Simulation summary

When SnPt$_2$Ge (Pmmn) is calculated with DFT-r2SCAN, the nearest-neighbour Pt–Ge distance is 2.56 angstrom and the nearest-neighbour Pt–Sn distance is 2.75 angstrom.